Calculated properties

Nb5SeS4 (P-6m2) by PBEsol → volume per atom 15.6 A^3/atom
Ba3CaAlVO8 (Pc), temperature: 300 by Boltzmann equation in PET-MAD, on a structure that the potential relaxed and DFT didn't → off-diagonal share of the lattice thermal conductivity at 300 K in an MLIP-based BTE calculation 39.16 %, MLIP-BTE ratio of four-phonon to total scattering for heat-conducting modes at T = 300 K 10.4 %, Λ_50 at 300 K (phonon BTE, MLIP) 6.6 nm, MLIP lattice thermal conductivity in the a direction at 300 K from the phonon BTE 1.01 W/m·K, MLIP-based phonon thermal conductivity in the b direction at 300 K from Boltzmann transport theory 1.19 W/m·K, κ_L along c at 300 K (MLIP-BTE) 0.93 W/m·K
V2MnCo2NiSb3 (Imm2) by r2SCAN → theoretical density 7.82 g/cm³, E_compound − E_competing phases 28 meV per atom, energy of cohesion 4.07 eV/atom, total DOS at the Fermi energy 0.32 per eV per atom
GaRuO4(11-1) surface (P21/c) by r2SCAN → specific surface energy 1.01 J/m²
ScSbTe3 (Pnma) by a model fitted to full electron-phonon transport (PBEsol, on bands fitted to HSE06's, with spin-orbit coupling) (remark: not converged) → maximum p-type power factor (direction-averaged, from a model fitted to full matrix elements) 6.7 μW/(cm K²)
Ag3Au2In (P-3m1) by r2SCAN → theoretical density 12.70 g/cm³, energy of cohesion 3.07 eV/atom, total DOS at the Fermi energy 0.28 per eV per atom
TiNbO3N (P21) by r2SCAN → ion-clamped dielectric constant (r²SCAN) 8.28
SrW4C4(121) surface (I4/m) by r2SCAN → specific surface energy 1.87 J/m²
RbSc2NbO6 (C2/m) by PBE0 → magnetic moment 0.00 μ_B/atom
Ta3Ru5 (Pbam) by r2SCAN → theoretical density 14.29 g/cm³, E_compound − E_competing phases -47 meV per atom, energy of cohesion 7.32 eV/atom, total DOS at the Fermi energy 0.34 per eV per atom
Li4GeC4 (P21/m) by PBEsol → theoretical density 2.17 g/cm³, E_compound − E_competing phases 57 meV per atom, total DOS at the Fermi energy 0.25 per eV per atom
AlSbSe3 (Cmc21) by DD-r²SCANH with spin-orbit coupling → theoretical bandgap 2.05 eV
Na2PtO2 (Immm) by r2SCAN → magnetic moment 0.00 μ_B/atom
CoNi2Ga2Ge (Ama2) by r2SCAN → line resistivity at 8 nm linewidth and 300 K (square cross-section, r2SCAN with any spin-orbit coupling correction) 8.7 uOhm cm, Drude relaxation time at 300 K (r2SCAN, with any spin-orbit correction) 22.0 fs, phonon-limited resistivity at 77 K from the Ziman formula (r2SCAN, including any spin-orbit correction) 1.83 uOhm cm, plasma energy ħω_p calculated with r2SCAN, including any SOC shift 4.13 eV, phonon-limited TCR at 300 K (r2SCAN, including any SOC correction) 0.369 % per K, ratio of the largest to the smallest principal resistivity 10.90
InS (P63/mmc) by r²SCAN+rVV10 → B_0 30 GPa
Lu3HfCu4Sn4 (P-43m) by r2SCAN → r2SCAN square-wire resistivity ρ (w = 8 nm, T = 300 K) 40.9 uOhm cm
K4Cu3O2(BO3) (Pmmn) by r²SCAN+U → volume per atom 18.1 A^3/atom
BeBON (P-6m2) by r²SCAN+rVV10 → volume per atom 8.7 A^3/atom
AgAlGe2P4 (I-42m) by HSE06 → theoretical smallest direct gap 0.78 eV, theoretical density 4.06 g/cm³, E_compound − E_competing phases 54 meV per atom
Ca2PtO4 (Pbam), temperature: 300 by HSE06 → κ_ph at 300 K along the most thermally conductive direction, from the BTE at the HSE06 level 29.95 W/m·K, isotopically pure mean κ_L at 300 K (HSE06, BTE) 16.27 W/m·K, relative contribution of four-phonon processes to the scattering of heat-carrying modes at 300 K, from the Boltzmann transport equation with HSE06 7.8 %, cutoff MFP giving half of the total lattice thermal conductivity at 300 K by the BTE with the HSE06 hybrid functional 39.5 nm, lattice thermal conductivity along the a axis at 300 K from the Boltzmann transport equation with HSE06 7.34 W/m·K, κ_L along b at 300 K (BTE, HSE06) 11.02 W/m·K
Mg8GeSb(012) surface (Pmmm) by r²SCAN+rVV10 → electron work function 3.31 eV
PbAs2Te4 (Pnma), (001) surface by r²SCAN+rVV10 → specific surface energy 0.22 J/m²
CdGeO3 perovskite (Pnma), temperature: 300, bands: hse06, carriers: electrons, doping: 19 by r²SCAN's bands fitted to HSE06's (with spin-orbit coupling) → band-gap energy of the bands employed, from HSE06 with spin-orbit coupling (SOC) 2.94 eV
VFe6Co (I4/mmm) by r2SCAN → maximum atomic magnetic moment μ_max 2.71 μ_B, magnetization 1.85 T, abs(P(E_F)) 0.00 %